Calculated properties

PbSe2 in I4/mcm, Er substituting for Pb, 1 in 8; HSE06; computed widest band gap in the vicinity of the Fermi level 0.741 eV; computed E_LUMO − E_HOMO 0.000 eV; net spin magnetisation per cell 4 μB; maximum atom-resolved spin moment 2.979 μB